DFT results

At the PET-MAD-S 1.6 (machine-learned potential) level, Hf$_5$Ga$_6$ (Cmmm) shows a bulk modulus of 122 GPa. At the MACE-MPA-0+D3(BJ) (machine-learned potential) level, CdHgZn$_4$S$_6$ (P3m1) shows a bulk modulus of 68 GPa.